{"formula": "Na3Mg2TaO6", "sg": "C2/m", "xc": "r2SCAN", "volume [Å³ per atom]": 11}
{"formula": "tetrafluorobenzene", "sg": "C2/c", "xc": "r²SCAN+rVV10", "distance to the next valence band [eV]": 0.05}
{"formula": "HfRu2Zn", "sg": "P4/mmm", "xc": "r2SCAN", "elastic constant (C11) [GPa]": 319, "elastic constant (C12) [GPa]": 146, "elastic constant (C13) [GPa]": 142, "elastic constant (C33) [GPa]": 346, "elastic constant (C44) [GPa]": 87.0, "elastic constant (C66) [GPa]": 110}
{"formula": "SrIr2Al9", "sg": "I4_1/amd", "xc": "r2SCAN", "elastic constant (C11) [GPa]": 211, "elastic constant (C12) [GPa]": 69.4, "elastic constant (C13) [GPa]": 71.6, "elastic constant (C33) [GPa]": 178, "elastic constant (C44) [GPa]": 46.4, "elastic constant (C66) [GPa]": 64.7}
{"formula": "GdBi2O4At", "sg": "P4/mmm", "xc": "r2SCAN", "mean electron effective mass [electron masses]": 0.18}
{"formula": "CuCrZrS4", "sg": "P2/m", "xc": "r2SCAN", "net magnetic moment [μB per atom]": 0.0}
{"formula": "C12H9BrClN3O3", "sg": "Cc", "xc": "r²SCAN+rVV10", "quadrupole coupling size (Cl) [MHz]": 71.4, "highest NQR line (Cl) [MHz]": 36.0}
{"formula": "CsNpV2O8", "sg": "C2/m", "xc": "r²SCAN+U", "net magnetic moment [μB per atom]": 0.2}